Simulation summary

Lu4PNCl4 (P-3m1); r2SCAN meta-GGA; phonon-limited resistivity along the most conductive direction at 300 K 32.30 micro-ohm cm; ratio of the largest to the smallest principal resistivity 343.43; phonon-limited resistivity at 77 K from the Ziman formula (r2SCAN) 8.61 micro-ohm cm; phonon-limited (1/ρ)(dρ/dT) at T = 300 K from r2SCAN 0.364 % per K; Drude relaxation time at 300 K (r2SCAN) 7.9 fs; Drude plasma frequency calculated with r2SCAN 3.58 eV
Pd5ZnSe (P4/mmm); DFT (PBEsol); phonon-limited resistivity along the most conductive direction at 300 K 18.70 micro-ohm cm; ratio of the largest to the smallest principal resistivity 1.66; phonon contribution to the electrical resistivity at 77 K (Ziman formula) 5.01 micro-ohm cm; phonon-limited TCR at 300 K 0.35 % per K; Drude transport lifetime τ_tr at T = 300 K 22.8 fs; ħω_p (PBEsol) 2.91 eV
LiCaAuPb (F-43m); DFT (PBEsol); phonon-limited resistivity along the most conductive direction at 300 K 57.16 micro-ohm cm; ratio of the largest to the smallest principal resistivity 1.00; phonon contribution to the electrical resistivity at 77 K (Ziman formula) 13.32 micro-ohm cm; phonon-limited TCR at 300 K 0.34 % per K; Drude transport lifetime τ_tr at T = 300 K 14.0 fs; ħω_p (PBEsol) 2.47 eV
LaAlSi2 (P-3m1); r2SCAN meta-GGA; phonon-limited resistivity along the most conductive direction at 300 K 20.09 micro-ohm cm; ratio of the largest to the smallest principal resistivity 9.17; phonon-limited resistivity at 77 K from the Ziman formula (r2SCAN) 3.38 micro-ohm cm; phonon-limited (1/ρ)(dρ/dT) at T = 300 K from r2SCAN 0.39 % per K; Drude relaxation time at 300 K (r2SCAN) 12.0 fs; Drude plasma frequency calculated with r2SCAN 3.78 eV
Sr2AgO2I2 (I4/mmm); DFT (PBEsol); phonon-limited resistivity along the most conductive direction at 300 K 32.69 micro-ohm cm; ratio of the largest to the smallest principal resistivity 166.78; phonon contribution to the electrical resistivity at 77 K (Ziman formula) 4.39 micro-ohm cm; phonon-limited TCR at 300 K 0.45 % per K; Drude transport lifetime τ_tr at T = 300 K 19.1 fs; ħω_p (PBEsol) 2.29 eV
MgBeSi (P4/nmm); DFT (PBEsol); phonon-limited resistivity along the most conductive direction at 300 K 29.22 micro-ohm cm; ratio of the largest to the smallest principal resistivity 1.80; phonon contribution to the electrical resistivity at 77 K (Ziman formula) 4.25 micro-ohm cm; phonon-limited TCR at 300 K 0.39 % per K; Drude transport lifetime τ_tr at T = 300 K 8.0 fs; ħω_p (PBEsol) 4.24 eV
eta-Ti3N2; r2SCAN meta-GGA; phonon-limited resistivity along the most conductive direction at 300 K 30.25 micro-ohm cm; ratio of the largest to the smallest principal resistivity 1.70; phonon-limited resistivity at 77 K from the Ziman formula (r2SCAN) 2.53 micro-ohm cm; phonon-limited (1/ρ)(dρ/dT) at T = 300 K from r2SCAN 0.463 % per K; Drude relaxation time at 300 K (r2SCAN) 14.6 fs; Drude plasma frequency calculated with r2SCAN 2.84 eV
KIn4 (I4/mmm); DFT (PBEsol); phonon-limited resistivity along the most conductive direction at 300 K 15.67 micro-ohm cm; ratio of the largest to the smallest principal resistivity 3.08; phonon contribution to the electrical resistivity at 77 K (Ziman formula) 4.50 micro-ohm cm; phonon-limited TCR at 300 K 0.34 % per K; Drude transport lifetime τ_tr at T = 300 K 11.0 fs; ħω_p (PBEsol) 4.69 eV
TaPd2 (Immm); DFT (PBEsol); phonon-limited resistivity along the most conductive direction at 300 K 10.71 micro-ohm cm; ratio of the largest to the smallest principal resistivity 2.54; phonon contribution to the electrical resistivity at 77 K (Ziman formula) 2.41 micro-ohm cm; phonon-limited TCR at 300 K 0.35 % per K; Drude transport lifetime τ_tr at T = 300 K 11.4 fs; ħω_p (PBEsol) 5.62 eV
Ba3Al2Si2 (Immm); r2SCAN meta-GGA; phonon-limited resistivity along the most conductive direction at 300 K 42.58 micro-ohm cm; ratio of the largest to the smallest principal resistivity 22.83; phonon-limited resistivity at 77 K from the Ziman formula (r2SCAN) 14.64 micro-ohm cm; phonon-limited (1/ρ)(dρ/dT) at T = 300 K from r2SCAN 0.362 % per K; Drude relaxation time at 300 K (r2SCAN) 12.3 fs; Drude plasma frequency calculated with r2SCAN 2.13 eV
RuB (P-6m2); r2SCAN meta-GGA; phonon-limited resistivity along the most conductive direction at 300 K 4.98 micro-ohm cm; ratio of the largest to the smallest principal resistivity 3.69; phonon-limited resistivity at 77 K from the Ziman formula (r2SCAN) 0.42 micro-ohm cm; phonon-limited (1/ρ)(dρ/dT) at T = 300 K from r2SCAN 0.445 % per K; Drude relaxation time at 300 K (r2SCAN) 20.8 fs; Drude plasma frequency calculated with r2SCAN 5.98 eV
hexagonal TaB2; DFT (PBEsol); phonon-limited resistivity along the most conductive direction at 300 K 9.45 micro-ohm cm; ratio of the largest to the smallest principal resistivity 1.02; phonon contribution to the electrical resistivity at 77 K (Ziman formula) 1.29 micro-ohm cm; phonon-limited TCR at 300 K 0.42 % per K; Drude transport lifetime τ_tr at T = 300 K 6.0 fs; ħω_p (PBEsol) 9.20 eV